Computed values

[r2SCAN+rVV10] RbAsF6 (Fm-3m): energy of formation = -2.63 eV/atom
[r2SCAN+U] CrO2 (P41212): energy of formation = -1.80 eV/atom; vs measured: CrO2 (P42/mnm): formation enthalpy -598 kJ/mol (298 K)
[r2SCAN+rVV10] LuBi2O4I (P4/mmm): energy of formation = -2.12 eV/atom
[r2SCAN+rVV10] CsBiP2S6 (P-1): energy of formation = -0.64 eV/atom
[r2SCAN meta-GGA] Na4LiCoS4 (I222): energy of formation = -1.09 eV/atom
[r2SCAN meta-GGA] NiAu(CN)3 (P21/m): energy of formation = 0.43 eV/atom
[r2SCAN meta-GGA] KAgF5 (P21): energy of formation = -1.65 eV/atom
[DFT (PBE)] Mn2Si2P (P-4c2): energy of formation = -0.35 eV/atom
[r2SCAN+rVV10] NaAgO2 (C2/m): energy of formation = -0.82 eV/atom
[r2SCAN+rVV10] Ce2(CN2)N2 (P-3m1): energy of formation = -1.27 eV/atom
[r2SCAN+U] CsFeGeO4 (Cc): energy of formation = -1.89 eV/atom
[r2SCAN+U] InTiO3 (R-3), no spin: energy of formation = -2.41 eV/atom
[r2SCAN meta-GGA] Ba2Fe2Al2H13 (P312): energy of formation = -0.30 eV/atom
[r2SCAN meta-GGA] TlPbI3 (R-3): energy of formation = -0.75 eV/atom
[r2SCAN meta-GGA] UTcB4 (Cmmm): energy of formation = -0.62 eV/atom
[r2SCAN meta-GGA] NpCuPO (P4/nmm): energy of formation = -1.90 eV/atom
[r2SCAN meta-GGA] BaAl2Se4 (I422): energy of formation = -1.52 eV/atom
[r2SCAN+rVV10] NaTlSeS2 (Cmc21): energy of formation = -0.53 eV/atom
[r2SCAN meta-GGA] Pd3AgCd4 (P4/mmm), nonmagnetic calculation: energy of formation = -0.36 eV/atom
[r2SCAN meta-GGA] Zn2NCl (P-4m2): energy of formation = -0.56 eV/atom
[r2SCAN+U] BaCo2O3 (Imm2): energy of formation = -1.80 eV/atom
[r2SCAN+rVV10] Rb2PbCrCl6 (P-1): energy of formation = -1.81 eV/atom
[DFT (PBE)] MgZn2P2 (P-3m1): energy of formation = -0.39 eV/atom
[r2SCAN+U+rVV10] CsWCl4 (Cmcm): energy of formation = -1.42 eV/atom